Simulation summary

r²SCAN molecular dynamics run on HfO₂(-111) (monoclinic), bare then modified, O ⟶ 2 Br at 0.8 nm⁻², recoil ejection of HfBr from the surface, 20.61 eV recoil along the outward surface normal applied to HfBr as a unit, bridging ligands included, 6 Hf-O and 1 Br-Hf surface bonds, Hf 2.67 Å beneath the topmost atom, 1.31 nm² supercell, T = 0 K, single MD trajectory, fragment taken as the kicked atoms with any ligands carried along, less any that detached finished: magnetic moment within the departing fragment's atomic spheres at 120.48 fs = 0.00 μB, magnetic moment within the departing fragment's atomic spheres at 143.96 fs = 0.00 μB, magnetic moment within the departing fragment's atomic spheres at 170.73 fs = 0.00 μB, magnetic moment within the departing fragment's atomic spheres at 199.67 fs = 0.00 μB, magnetic moment within the departing fragment's atomic spheres at 229.71 fs = 0.00 μB, magnetic moment within the departing fragment's atomic spheres at 262.84 fs = 0.00 μB
HSE06-D3(BJ)//r²SCAN+rVV10 with a ωB97M-V cluster correction run on β-Si₃N₄(0001) with a mixed termination of 6.0 NH and 6.0 F per nm², etch step (*N)SiF3 + H2O(g) → *NH + SiF3(OH)(g) (H2O breaking the last Si-N back bond; once the site has reacted with 2 HF), supercell cross-section 1.50 nm² (remark: r2SCAN+rVV10 missed its lab check on barriers) finished: activation barrier relative to the adsorbed reactants = 1.58 eV, energy of the transition state with respect to the infinitely separated reactants = 1.15 eV, reverse barrier from the adsorbed products = 1.86 eV